| crystal | space group | functional | result |
|---|---|---|---|
| PtCaBaSi3 | Fmmm | r²SCAN | plasma frequency 2.78 eV; rms Fermi velocity 3.85 ×10⁵ m/s; resistivity times mean free path 27.0 ×10⁻¹⁶ Ω m²; lowest plasma frequency 1.58 eV; highest plasma frequency 3.33 eV; resistivity times mean free path along best axis 19.1 ×10⁻¹⁶ Ω m² |
| SnTeSe3 | P63mc | r2SCAN+rVV10 | plasma frequency 0.39 eV; rms Fermi velocity 3.17 ×10⁵ m/s; lowest plasma frequency 0.38 eV; highest plasma frequency 0.39 eV; resistivity times mean free path along best axis 989 ×10⁻¹⁶ Ω m² |
| Al2Au9Sr | I41/amd | r²SCAN | plasma frequency 4.52 eV; rms Fermi velocity 6.70 ×10⁵ m/s; resistivity times mean free path 17.5 ×10⁻¹⁶ Ω m²; lowest plasma frequency 4.36 eV; highest plasma frequency 4.84 eV; resistivity times mean free path along best axis 15.4 ×10⁻¹⁶ Ω m² |
| Ir8Rh | I4/mmm | r²SCAN | plasma frequency 8.86 eV; rms Fermi velocity 6.88 ×10⁵ m/s; resistivity times mean free path 4.60 ×10⁻¹⁶ Ω m²; lowest plasma frequency 8.81 eV; highest plasma frequency 8.89 eV; resistivity times mean free path along best axis 4.55 ×10⁻¹⁶ Ω m² |